First-principles data

Q: What does r2SCAN+U give for TaTiFeO₆ (#102)?
A: The shear modulus is 109 GPa and the Young's modulus is 281 GPa.

Task: estimate the r2SCAN+rVV10 result for SnSi3 (P-4m2).
Answer: net moment 0.00 μB per atom

Q: What does r²SCAN give for Rh₂PrH₇ (#65)?
A: The volume is 8.6 Å³ per atom.

Task: estimate the r2SCAN+U result for NiAl2O4 (Imma).
Answer: bulk modulus 208 GPa

Q: What does GGA-PBEsol give for SnScO₂ (#166)?
A: The resistivity at 300 K is 11.6 μΩ cm.

Task: estimate the r²SCAN result for Sc₃Ag₂RbTe₆ (#12).
Answer: net moment 0.00 μB per atom

Task: estimate the r²SCAN result for Ga₂Cu₂Se₃S (#5).
Answer: density 5.30 g/cm³, energy above competing phases 4 meV/atom and cohesive energy 3.61 eV/atom

Task: estimate the r2SCAN+D4 result for a (101̄7)-oriented P₂Te₃ surface (#166).
Answer: ionization potential 4.72 eV